Computed values

[r²SCAN+rVV10] Ru(0001)-p(2×2)-O (θ = 1/4, hcp sites), C atom (bonded to O and Co, and to 3 Ru of the surface; one of 2 alike) of intact adsorbed CoCp(CO)2, adsorbate coverage of 0.99 per nm²: bond length d(C-O) = 1.24 Å, bond length d(C-Co) = 1.88 Å, shortest C–Ru bond length to the surface = 2.12 Å, longest adsorbate–surface C–Ru bond = 2.20 Å, vertical distance above the highest heavy atom of the adsorbate-free surface = 0.4 Å